Computed values

When Si on In's site next to a vacancy of O in bixbyite In2O3 [Ia-3] (charge +3, C1 symmetry, local vibrational mode: the highest of 4) is calculated with HSE06 at r2SCAN's lattice (remark: its lab check passed, but had no case like this), the vibrational frequency in the harmonic approximation is 854 1/cm.
We ran DFT-PBEsol on the band of the O-H stretch of hydrogen-bonded OH bonded to Si (one mode per cell) at the reacting site after the step O-H* + O-HfI3* → (O)2HfI2* + HI (earlier: HfI4 binds at O-H and loses I as HI) on amorphous SiO₂ with 4.1 OH/nm² (1.5 nm² cell) (remark: such values missed their lab check in r2SCAN+rVV10; one small patch, and a learned potential made the glass; the product may have lower forms) and found that its vibrational frequency in the harmonic approximation is 3346 1/cm.